First-principles data

Ag3Br2Cl6Nb (C2/m)
functional: r2SCAN+rVV10
formation energy: -1.02 eV per atom

MgO20Ru4Sr10 (I4/m)
functional: DFT (r2SCAN)
formation energy: -2.47 eV per atom

DyO6Rb3Tm2 (C2/m)
functional: DFT (r2SCAN)
formation energy: -3.02 eV per atom

AgPuS3Tl (Cmcm)
functional: DFT (r2SCAN)
formation energy: -1.12 eV per atom

Ga5In3Sr2 (P-4m2)
functional: DFT (r2SCAN)
formation energy: -0.41 eV per atom

FrAgNpSe3 (Cmcm)
functional: r2SCAN+rVV10
formation energy: -1.33 eV per atom

AsNiO6Sb (P-31c)
functional: r2SCAN+U
formation energy: -1.45 eV per atom

BaCuF6 (R-3m)
functional: DFT (r2SCAN)
formation energy: -2.43 eV per atom

Cl5CsMgZn (C2/c)
functional: r2SCAN+rVV10
formation energy: -1.96 eV per atom

Mo6Ti (R-3m)
functional: DFT (r2SCAN)
formation energy: -0.10 eV per atom

CuNiSrZn (R3m)
functional: DFT (r2SCAN)
formation energy: -0.17 eV per atom

Cd2CsF6Rb (P4/mmm)
functional: DFT (r2SCAN)
formation energy: -2.72 eV per atom

WNi3 (I4/mmm)
functional: DFT (r2SCAN)
formation energy: -0.04 eV per atom

CaI8Na3Tl3 (R-3m)
functional: r2SCAN+rVV10
formation energy: -1.23 eV per atom

I4PaZr (Cm)
functional: r2SCAN+rVV10
formation energy: -0.95 eV per atom

LaFeTh2N5 (I4/mcm)
functional: DFT (r2SCAN)
formation energy: -1.33 eV per atom

Cr2NRu2 (R-3m)
functional: DFT (r2SCAN)
formation energy: -0.17 eV per atom

TiAs2Te6 (C2/m)
functional: r2SCAN+rVV10
formation energy: -0.21 eV per atom

AsCaNi2Si (I4mm)
functional: DFT (r2SCAN)
formation energy: -0.71 eV per atom

BaGeInRh (P4/nmm)
functional: DFT (r2SCAN)
formation energy: -0.65 eV per atom

Ba2Eu2OSb2 (I4/mmm)
functional: r2SCAN+rVV10
formation energy: -1.90 eV per atom

Nb5Ta6W (Immm)
functional: DFT (r2SCAN)
formation energy: -0.01 eV per atom

Cd2GaO6Sb (R3)
functional: DFT (r2SCAN)
formation energy: -1.59 eV per atom

AlMgO4V (Imma)
functional: r2SCAN+U
formation energy: -2.99 eV per atom